| Compound | Space group | System | Method | Largest spin moment on one atom [μB] | Longitudinal speed of sound in a polycrystal [km/s] | Transverse speed of sound in a polycrystal [km/s] | Elastic Debye temperature [K] |
|---|---|---|---|---|---|---|---|
| KFeO₃ | Pm3̄m, no. 221 | on the lattice of KOsO3 | r²SCAN | 3.081 | 6.967 | 4.401 | 635.0 |